Simulation summary

T-phase (P42/nmc) HfO2 (101) film with 2 layers of metal ions and vacuum on both sides, indexed on a 3.6 × 3.6 × 5.2 Å cell, in-plane lattice relaxed, with areas as cut, bare
functional: r2SCAN+rVV10
remark: not checked against measurements; the film left that phase as it relaxed, and what it became depends on the search
d_1,2 (cation layers numbered from the surface, mean of both surfaces): 3.051 Å